DFT results

## Mg8Au3Sn2 (No. 65)
DFT (r2SCAN) results
DOS(EF) (with SOC): 0.25 per eV per atom